Calculated properties

When AuCdCsS₂ [Cmme] is calculated with r2SCAN+rVV10, the energy above hull (E_hull) is 0.0 meV/atom, the E_coh is 3.29 eV/atom, the crystal density is 6.10 g/cm^3 and the ΔH_f (incl. SOC) is -0.870 eV/atom.